Calculated properties

[r²SCAN] ThTiGe3 in P63/mmc, (0001) surface: work function = 3.29 eV
[HSE06] Al₂CuLiTe₄ in I-4: computed band-gap energy = 2.57 eV
[r²SCAN, against HSE06's band edges] LaAl3O6 in C2/c, interstitial O: defect donor level below the conduction band edge = 4.55 eV, acceptor ionisation energy (EA − EV) = 2.40 eV, energy separation between the deepest defect level and the nearest band edge = 2.40 eV
[r²SCAN] Ta3Te2 in I4/mmm, (001) surface: hydrogen adsorption energy calculated with the r²SCAN functional = 0.37 eV, chlorine adsorption energy calculated with the r²SCAN functional = 0.05 eV, hydrogen adsorption energy minus chlorine adsorption energy with the r2SCAN meta-GGA functional = 0.31 eV
[r²SCAN] BrH₂NdO₂ in P2₁/m: modulus of rigidity = 28 GPa, Young's modulus of elasticity = 73 GPa
[r²SCAN] AsSb₃Te₃ in R-3m: crystal density = 6.16 g/cm^3, ΔE vs. competing phases = 28 meV/atom, cohesive energy (E_coh) = 2.53 eV/atom, total DOS at the Fermi energy = 0.05 per eV per atom
[PET-MAD] B₃Ru₂ in P6₃/mmc, temperature: 1600: CTE anisotropy Δα (max − min over a, b and c) between 300 K and 1600 K, from MD using a universal MLIP = 4.7 10⁻⁶/K
[HSE06] CuLa₃S₇Si in P6₃: computed band-gap energy = 2.67 eV
[r²SCANh] AlCa₁₆Ge₁₅O₄₈ in P-1: magnetization M = 0.00 μ_B/atom
[PBEsol] NScZr₂ in P6₃/mmc: modulus of rigidity = 63 GPa, Young's modulus of elasticity = 160 GPa
[r²SCAN] Co₃Ni₂ in R-3m, neutral vacancy on the Co sublattice, Co-rich growth conditions: formation energy = 1.69 eV
[r²SCAN] BiGaO4 in Cmmm (remark: with most of the surface rearranged): crystal elongation from the Wulff construction = 1.15, degree of flatness of the equilibrium particle shape = 1.25, area fraction of the dominant facet family in the Wulff shape = 74 %, area-weighted mean surface energy from the Wulff construction = 0.665 J m-2, E_f of a 5 nm nanoparticle = -1.282 eV/atom, sphericity of the Wulff shape = 0.86
[r²SCAN] B₂GeNiO₆ in R-3 (remark: the magnetic order is undecided): magnetization M = 0.20 μ_B/atom
[HSE06] half-Heusler LiMgSb: computed band-gap energy = 1.44 eV
[r²SCAN] Ag8Cd15Al8ReO32 in P1: atomic volume = 14.2 A^3/atom
[HSE06] BaSe2S in P-421m: computed band-gap energy = 1.92 eV
[r²SCAN+rVV10] LiSrN in P42/mmc: magnetization M = 0.00 μ_B/atom
[r²SCAN, against HSE06's band edges] O₄TeZn in P2/c, Hg-on-Zn substitution: defect donor level below the conduction band edge = 1.54 eV, energy separation between the deepest defect level and the nearest band edge = 1.17 eV
[r²SCAN+rVV10] ordered BiTe₀.₅S₂.₅ in Pmmn: magnetization M = 0.00 μ_B/atom
[r²SCAN] BaIn₃Pd₂ in P6/mmm: atomic volume = 23.9 A^3/atom
[r²SCAN] Hf₄N₄Sc in I4/m: modulus of rigidity = 139 GPa, Young's modulus of elasticity = 345 GPa
[the study of a defect (r²SCAN, against HSE06's band edges)] Ga₆O₁₄Sr₅ in P2₁/c, F interstitial: E_form (mid-gap Fermi level, growth conditions favoring the defect) = 1.78 eV, interstitial E_f at EF = Eg/2 (elemental chemical potential) = -2.40 eV
[r²SCAN] BaNa₁₂ in I4/mmm: formation enthalpy = 0.01 eV/atom
[r²SCAN+rVV10] AgCl₆Cs₂Sc in Fm-3m: magnetization M = 0.00 μ_B/atom
[r²SCAN+rVV10] HgS₂Zr in P-1, (100) surface plane, another cut of the same face: surface energy γ = 0.27 J m-2
[r²SCAN] C14 TiZn₂: bulk elastic modulus = 118 GPa
[HSE06] KSbZn in P6₃/mmc: computed band-gap energy = 1.33 eV
[r²SCAN+D4] Te₂W in Pmn2₁, (001) surface plane: surface energy γ = 0.15 J m-2
[r²SCAN+rVV10] ternary skutterudite Ge₃Ir₂S₃: crystal density = 8.09 g/cm^3, ΔE vs. competing phases = -100 meV/atom, cohesive energy (E_coh) = 5.17 eV/atom [lab value: IrGe1.5S1.5 (alloy, skutterudite-type, ordered anions, R-3): density 8.12 g/cm³ (298 K, X-ray density)]
[r²SCAN] HfN₆₄Ta₆₃ in Fm-3m, spin-paired calculation: atomic volume = 10.7 A^3/atom
[r²SCAN] AgAs₂Ce in P4/nmm, (112) surface plane: oxygen adsorption energy calculated with the r²SCAN functional = -0.52 eV, OOH adsorption energy (r2SCAN) = 2.12 eV, atomic oxygen adsorption energy minus OOH adsorption energy from the r²SCAN meta-GGA = -2.64 eV
[HSE06] Mo₃NZn₃ in Fd-3m: computed band-gap energy = 0.00 eV